With DD-PBE0 on HSE06 geometries, we obtain for substitutional sulfur next to substitutional sulfur in cubic diamond (C) (charge -1, spin 1/2, about Cs symmetry, nucleus: C with 3 C at 1.50 to 1.52 Å and 1 S at 1.78 Å, 1.78 Å from the atom with the most spin, mean of 2 alike) an A_iso(¹³C) of 20.2 MHz, an anisotropic ¹³C HFC A_aniso (A∥ = A_iso + 2A_aniso) of 3.56 MHz and a net unpaired spin inside the atomic Voronoi polyhedron of 0.037 electrons.

With PBEsol on HSE06 geometries, we obtain for fluorine in an interstitial position next to a vanadium dopant on a silicon site in 4H-SiC (4H polytype, charge +1, spin 1/2, on the quasi-cubic site of Si, about C1 symmetry, nucleus: C with 3 Si at 1.85 to 1.87 Å and 1 V at 1.96 Å, 1.96 Å from the atom with the most spin) an A_iso(¹³C) of -8.42 MHz, an anisotropic ¹³C HFC A_aniso (A∥ = A_iso + 2A_aniso) of 1.69 MHz and a net unpaired spin inside the atomic Voronoi polyhedron of 0.003 electrons.